First-principles data

Q: What does r²SCAN give for substitutional cobalt on the zinc site (CoZn) in wurtzite ZnO (lowest-energy configuration for each charge state) (remark: not checked against measurements)?
A: The isotropic principal value of the elastic dipole (positive if it expands the crystal) (charge 0) is 0.0 eV.

Q: What does RPBE give for a nickel substitutional (NiAl) in cubic Al (space group Fm-3m) (remark: the same calculation in PBEsol missed its lab check)?
A: The isotropic principal value of the elastic dipole (positive if it expands the crystal) is -5.0 eV.